DFT results

Within evGW0@r2SCAN, Y2Se3 (C2/c) (on the lattice of Sc2Se3) is found to have a calculated bandgap of 1.4 eV.

Within GW (G0W0 from r2SCAN), MgNbVO2F8 (Cm) is found to have a calculated bandgap of 6.8 eV.